Calculated properties

beta-Ga2O3 (C2/m), interstitial H next to interstitial O, charge +1, on the O site with 3 Ga at 1.84 to 1.94 Å, atom: Ga with 4 O at 1.81 to 1.95 Å, 2.2 Å from the defect | HSE06 ΔSCF on r2SCAN geometries (remark: such values missed their lab check, which had only other elements) | gallium 2p core-electron binding energy minus its value at the same site in the defect-free lattice 0.76 eV | Ga 2p core-level binding energy shift relative to the average over Ga sites in the perfect crystal 0.80 eV
non-crystalline InGaZnO$_{4}$, Ga atom (neighbours O at 1.87, 1.88, 2.02, 2.03 and 2.09 Å; nearest metal In at 3.03 Å; 2.71 Å from the defect) at interstitial H (charge +1; as a hydroxyl; nearest metals In at 2.5 Å, In at 2.7 Å, In at 2.7 Å, Ga at 2.7 Å and Ga at 2.8 Å) | r2SCAN ΔSCF (remark: not checked against measurements; a learned potential made the glass; without the cell's charged background, about 0.2 eV higher per unit of positive charge) | Ga 2p BE shift vs. mean Ga BE of the defect-free film 0.47 eV
amorphous indium gallium zinc oxide with an atomic ratio of In:Ga:Zn = 1:3:6, Ga atom (with a share of the trapped electrons; neighbours O at 1.83, 1.86 and 2.04 Å; nearest metal Ga at 2.41 Å; 1.7 Å from the defect) at an O vacancy holding one H (charge -1; as H on metal; the missing O was bonded to 1 In, 2 Ga and 1 Zn; nearest metals Ga at 1.7 Å, Ga at 1.7 Å, Zn at 1.9 Å, In at 2.6 Å and Ga at 3.2 Å) | LAK ΔSCF on r2SCAN geometries (remark: not checked against measurements; a learned potential made the glass; metals trap two of the electrons, and in HSE06 such forms are almost never as stable as charge +1; without the cell's charged background, about 0.2 eV higher per unit of positive charge) | Ga 2p BE shift vs. mean Ga BE of the defect-free film -0.66 eV
amorphous In-Ga-Zn oxide (In:Ga:Zn = 4:2:3), Ga atom (neighbours O at 1.86, 1.87 and 1.88 Å; H at 1.56 Å; nearest metal In at 3.07 Å; 1.56 Å from the defect) at an O vacancy holding two H (charge 0; as two H on metals; the missing O was bonded to 2 In and 2 Ga; nearest metals Ga at 1.7 Å, Ga at 2.2 Å, In at 2.4 Å, In at 2.4 Å and Zn at 3.6 Å) | HSE06 ΔSCF on r2SCAN geometries (remark: not checked against measurements; a learned potential made the glass) | Ga 2p BE shift vs. mean Ga BE of the defect-free film 0.10 eV
commensurately strained Al$_{0.25}$Ga$_{0.75}$N on (0001) GaN, Ga atom (bonded to 3 N at 1.93 to 1.94 Å; 2.0 Å from the defect's centre; 1.6 Å into the GaN from the interface at the N face (000-1) of GaN) at an N vacancy (charge +1; 0.9 Å into the GaN from the interface at the N face (000-1) of GaN) in a stack | PBEsol ΔSCF on HSE06 geometries (remark: atoms' shifts narrowly missed their lab check; one small model of the interface; the alloy is an ordered stand-in) | Ga 2p XPS chemical shift relative to the average binding energy inside defect-free GaN 0.44 eV | initial-state Ga 2p CLS vs. the mean line of the defect-free GaN interior 0.83 eV | contribution of final-state effects to the gallium 2p XPS peak shift from the mean position inside the GaN without the defect -0.39 eV
non-crystalline Al$_{2}$O$_{3}$ layer over a non-crystalline InGaZnO$_{4}$ underlayer, Ga atom (bonded to 4 O at 1.76 to 1.92 Å; 5.9 Å from the defect's centre; 2.2 Å into the amorphous InGaZnO4 from the interface) at C on O's site with added H (charge +4; spin moment 1 μB; 0.4 Å into the amorphous InGaZnO4 from the interface) in a stack | HSE06 ΔSCF (remark: atoms' shifts narrowly missed their lab check; one small model of the interface; the mean of any spin-split line; includes a wider rearrangement of the stack; atoms move off their sites; a lower structure may be missing) | gallium 2p binding energy minus its average over the interior of the amorphous InGaZnO$_{4}$ lacking the defect 0.24 eV
amorphous In-Ga oxide (In:Ga = 1:2), Ga atom (neighbours O at 1.83, 1.87 and 1.88 Å; H at 1.59 Å; nearest metal In at 2.87 Å; 1.59 Å from the defect) at an O vacancy holding one H (charge +1; as H on metal; the missing O was bonded to 1 In and 2 Ga; nearest metals Ga at 1.9 Å, Ga at 2.0 Å, In at 2.3 Å, In at 3.3 Å and Ga at 3.5 Å) | LAK ΔSCF on r2SCAN geometries (remark: not checked against measurements; a learned potential made the glass; without the cell's charged background, about 0.2 eV higher per unit of positive charge) | Ga 2p BE shift vs. mean Ga BE of the defect-free film 0.01 eV
gallium arsenide, Ru$_{Ga}$, charge +1, atom: Ga with 4 As at 2.45 to 2.50 Å, 4.0 Å from the defect | PBEsol ΔSCF on r2SCAN geometries (remark: such values missed their lab check, which had only other elements; one k-point can split like atoms by about 0.3 eV) | Ga 2p core-level binding energy shift from the defect-free crystal 0.12 eV
amorphous In-Ga-O with In:Ga = 2:1, Ga atom (neighbours O at 1.77, 1.83, 1.87 and 1.91 Å; nearest metal In at 2.65 Å; 2.71 Å from the defect) at an O vacancy (charge +2; the missing O was bonded to 2 In and 2 Ga; nearest metals Ga at 2.2 Å, In at 2.6 Å, In at 2.7 Å, Ga at 2.7 Å and Ga at 3.4 Å) | HSE06 ΔSCF on r2SCAN geometries (remark: not checked against measurements; a learned potential made the glass; without the cell's charged background, about 0.2 eV higher per unit of positive charge) | Ga 2p BE shift vs. mean Ga BE of the defect-free film 0.29 eV
Al$_{2}$O$_{3}$ on In$_{0.5}$Ga$_{0.5}$As(001) with cation termination, Ga atom (bonded to 1 O at 1.80 Å and 2 As at 2.42 to 2.50 Å; 0.0 Å from the defect's centre; 0.9 Å into the In0.5Ga0.5As from the interface) at a Ga dangling bond (backed by two As and one O) (charge +1; 0.9 Å into the In0.5Ga0.5As from the interface) in a stack | PBEsol ΔSCF on HSE06 geometries (remark: atoms' shifts narrowly missed their lab check; one small model of the interface; the alloy is an ordered stand-in) | Ga 2p XPS chemical shift relative to the average binding energy inside defect-free In$_{0.5}$Ga$_{0.5}$As 0.61 eV | initial-state Ga 2p CLS vs. the mean line of the defect-free In$_{0.5}$Ga$_{0.5}$As interior 0.25 eV | contribution of final-state effects to the gallium 2p XPS peak shift from the mean position inside the In$_{0.5}$Ga$_{0.5}$As without the defect 0.36 eV
SiO$_{2}$ on polar GaN surfaces, Ga atom (bonded to 3 N at 1.89 to 2.00 Å and 1 O at 2.01 Å; 2.2 Å from the defect's centre; 0.4 Å into the GaN from the interface at the N face (000-1) of GaN) at interstitial H (charge +1; 2.5 Å into the GaN from the interface at the N face (000-1) of GaN) in a stack | PBEsol ΔSCF on HSE06 geometries (remark: atoms' shifts narrowly missed their lab check; one small model of the interface) | Ga 2p XPS chemical shift relative to the average binding energy inside defect-free GaN 1.37 eV | initial-state Ga 2p CLS vs. the mean line of the defect-free GaN interior 1.19 eV | contribution of final-state effects to the gallium 2p XPS peak shift from the mean position inside the GaN without the defect 0.18 eV
amorphous In-Ga-Zn oxide (In:Ga:Zn = 2:3:1), Ga atom (with a share of the trapped electrons; neighbours O at 1.86, 1.92 and 1.94 Å; nearest metal In at 2.70 Å; 3.41 Å from the defect) at interstitial H (charge -1; as a hydroxyl; nearest metals Zn at 2.5 Å, Ga at 2.6 Å, In at 2.8 Å, In at 2.9 Å and In at 3.0 Å) | r2SCAN ΔSCF (remark: not checked against measurements; a learned potential made the glass; metals trap two of the electrons, and in HSE06 such forms are almost never as stable as charge +1; includes a lasting rearrangement of the glass; without the cell's charged background, about 0.2 eV higher per unit of positive charge) | Ga 2p BE shift vs. mean Ga BE of the defect-free film -0.66 eV
CuAu-I ordered InGaAs$_{2}$, Hf$_{Ga}$, In and Ga in alternate (001) planes (the real alloy is mostly random), charge +1, atom: Ga with 4 As at 2.46 to 2.50 Å, 4.2 Å from the defect | PBEsol ΔSCF on r2SCAN geometries (remark: such values missed their lab check, which had only other elements; one k-point can split like atoms by about 0.3 eV) | Ga 2p core-level binding energy shift from the defect-free crystal 0.22 eV
amorphous In-Ga-Zn oxide (In:Ga:Zn = 2:1:1), Ga atom (neighbours O at 1.89, 1.92, 1.99 and 2.08 Å; H at 1.58 Å; nearest metal Zn at 2.88 Å; 1.58 Å from the defect) at an O vacancy holding two H (charge 0; as two H on metals; the missing O was bonded to 2 Ga and 1 Zn; nearest metals Ga at 1.9 Å, Zn at 1.9 Å, Ga at 2.2 Å, Ga at 2.8 Å and In at 3.6 Å) | r2SCAN ΔSCF (remark: not checked against measurements; a learned potential made the glass; includes a lasting rearrangement of the glass) | Ga 2p BE shift vs. mean Ga BE of the defect-free film -0.28 eV
non-crystalline Al$_{2}$O$_{3}$ layer over a non-crystalline In$_{3}$GaZn$_{2}$O$_{8}$ underlayer, Ga atom (bonded to 5 O at 1.85 to 2.01 Å; 1.9 Å from the defect's centre; 0.8 Å into the amorphous In3GaZn2O8 from the interface) at an O vacancy (charge +2; 0.1 Å into the amorphous In3GaZn2O8 from the interface) in a stack | r2SCAN ΔSCF on HSE06 geometries (remark: atoms' shifts narrowly missed their lab check; one small model of the interface; includes a wider rearrangement of the stack; atoms move off their sites) | gallium 2p binding energy minus its average over the interior of the amorphous In$_{3}$GaZn$_{2}$O$_{8}$ lacking the defect -0.02 eV
amorphous SiO2 on amorphous InGaZnO4, Ga atom (bonded to 4 O at 1.83 to 1.90 Å; 2.4 Å from the defect's centre; 6.0 Å into the amorphous InGaZnO4 from the interface) at an O vacancy with added H (charge +3; 6.3 Å into the amorphous InGaZnO4 from the interface) in a stack | r2SCAN ΔSCF on HSE06 geometries (remark: atoms' shifts narrowly missed their lab check; one small model of the interface; includes a wider rearrangement of the stack; atoms move off their sites; the passivant doesn't stay bonded at the defect) | gallium 2p binding energy minus its average over the interior of the amorphous InGaZnO$_{4}$ lacking the defect 0.62 eV
Si$_{3}$N$_{4}$-covered GaN(1$\bar{1}$00), Ga atom (bonded to 1 H at 1.59 Å and 3 N at 1.94 to 1.95 Å; 0.9 Å into the GaN from the interface) in a stack | r2SCAN ΔSCF on HSE06 geometries (remark: atoms' shifts narrowly missed their lab check; one small model of the interface) | core-level shift (CLS) of Ga 2p from its mean binding energy at interior sites of the GaN 0.10 eV
gallium nitride, In$_{Ga}$, charge 0, atom: Ga with 4 N at 1.94 to 1.97 Å, 5.2 Å from the defect | r2SCAN ΔSCF (remark: such values missed their lab check, which had only other elements) | Ga 2p core-level binding energy shift from the defect-free crystal 0.04 eV | initial-state term of ΔE$_{B}$(Ga 2p) (defective minus perfect crystal) 0.05 eV | final-state contribution to the Ga 2p core-level shift relative to the perfect crystal -0.01 eV
amorphous In-Ga-Zn oxide (In:Ga:Zn = 1:2:1), Ga atom (neighbours O at 1.83, 1.83, 1.84 and 1.89 Å; nearest metal Ga at 2.83 Å), defect-free, quenched sample 2 | HSE06 ΔSCF on r2SCAN geometries (remark: not checked against measurements; a learned potential made the glass) | Ga 2p BE shift vs. mean Ga BE of the defect-free film 0.10 eV